When HfLi8O6 (space group R-3, No. 148) (+0.8% biaxial strain in the (0001) plane) is calculated with MACE-MPA-0 (machine-learned potential), the E_strained − E_unstrained is 0.749 meV per atom and the mean in-plane stress σ_∥ (positive = tensile) is 1.629 GPa.
When MgB2H8 (space group P4_2nm, No. 102) (-1% biaxial strain in the (100) plane) is calculated with optB86b-vdW (remark: doubtful), the directional harmonic mean hole mass ⟨1/m_h*⟩⁻¹ is 2.035 m_e.
When Zn4CuO5 (space group R3m, No. 160) is calculated with DFT (PBE), the formation enthalpy is -1.22 eV atom⁻¹.
When Ni3Y2LuSb3 (space group P3m1, No. 156) (-2% uniaxial strain along [11-20]) is calculated with DFT (PBE) (remark: doubtful: the gap is so narrow that the bands may be crossed or inverted), the calculated band gap is 0.14 eV.
When a freestanding sheet of Ga4SSe2Te3 is calculated with HSE06@PBE, the calculated band gap is 0.77 eV.
We ran DFT (PBEsol) on ScCuCs2Cl6 (space group P-3m1, No. 164) (-0.5% biaxial strain in the (11-20) plane) and found that its unit-cell edge length a is 7.197 Å, its c lattice constant is 5.916 Å, its volumetric mass density is 3.657 g/cc, its average distance from each atom to its closest neighbor is 2.703 Å, its shortest center-to-vertex distance in the Sc coordination polyhedron is 2.475 Å and its distance from Sc to its farthest first-shell neighbor is 2.477 Å.
Experimentally, unstrained PbFCl (matlockite, P4/nmm) has a = 4.11, c = 7.233 Å and a density of 7.111 g/cm³ (calculated from cell, X-ray). We ran DFT (PBE) on matlockite PbFCl (-1.5% biaxial strain in the (001) plane) and found that its unit-cell edge length a is 4.081 Å, its c lattice constant is 7.539 Å, its volumetric mass density is 6.920 g/cc, its average distance from each atom to its closest neighbor is 2.735 Å, its shortest center-to-vertex distance in the F coordination polyhedron is 2.556 Å and its distance from F to its farthest first-shell neighbor is 2.556 Å.
We ran SevenNet-l3i5 (machine-learned potential) on Ga2CO (space group R3m, No. 160) and found that its bulk modulus B_0 is 131 GPa.
We ran PBE+U on CrNi3Na3O8 (space group R-3m, No. 166) and found that its formation enthalpy is -1.49 eV atom⁻¹.
We ran PBE+D3(BJ) on WMoSe4 (space group P-6m2) (+2.25% biaxial strain in the (0001) plane) and found that its wavenumber of the lowest-lying optical phonon at the Brillouin zone centre (negative if imaginary) is 27.20 cm⁻¹.
When Na2PbO2 (sodium plumbite) (space group C2/c, No. 15) (on the lattice of Ag2PbO2) is calculated with SCAN (remark: doubtful), the electron band mass is 0.91 m_e.
When WTiO5 (space group Pmn2_1, No. 31) (+1.2% biaxial strain in the (001) plane) is calculated with DFT (r2SCAN), the average volume per atom is 13.4 A^3/atom.